Q: What does HSE06 give for MgHgZnTe3 [Pmm2]?
A: The calculated bandgap energy is 1.42 eV.